First-principles data

Q: What does rev-vdW-DF2//r²SCAN+rVV10 give for InMe3 adsorbed on Si0.5Ge0.5(100)-(2×1), with one H on each dimer atom (coverage 0.82 per nm², intact) (remark: not checked against measurements; one random arrangement of the alloy; at best metastable, as a reacted form is lower in r2SCAN+rVV10)?
A: The adsorption energy, defined as E(adsorbate/surface) − E(surface) − E(free adsorbate) is -0.48 eV.

Q: What does a collision-limit estimate on PBE0-D3(BJ) give for the gas-phase reaction Pt(CO)3(SMe2) → Pt(CO)2(SMe2) + CO (remark: not checked against measurements)?
A: The log10 of an upper bound on the high-pressure rate constant in s⁻¹ at 200 °C is 9.7, the log10 of an upper bound on the high-pressure rate constant in s⁻¹ at 300 °C is 11.1 and the log10 of an upper bound on the high-pressure rate constant in s⁻¹ at 400 °C is 12.0.

Q: What does harmonic transition-state theory on r²SCAN+rVV10//rev-vdW-DF2 give for Ta(CH$_{3}$)$_{3}$* → Ta(CH$_{3}$)$_{2}$* + CH$_{3}$* on Si-terminated TaSi$_{2}$(10$\bar{1}$2) (remark: the same calculation in rev-vdW-DF2 missed its lab check on barriers; the surface itself rearranges)?
A: The log₁₀ of the forward rate constant k$_{f}$ (s⁻¹) at 200 °C is 8.1, the log₁₀ of the forward rate constant k$_{f}$ (s⁻¹) at 300 °C is 9.1 and the log₁₀ of the forward rate constant k$_{f}$ (s⁻¹) at 400 °C is 9.8.

Q: What does LDA on r²SCAN geometries give for the coherent twin boundary through the cations on (111) in ZrN (Fm-3m) (remark: not checked against measurements)?
A: The fault energy per unit area is 135 mJ/m².